Computed values

monoclinic PdTe2O5 [C2/c, monoclinic] by r2SCAN+rVV10 -> O 2p PDOS per atom integrated over occupied states 4.9, VBM-referenced center of mass of the occupied O 2p partial DOS -3.97 eV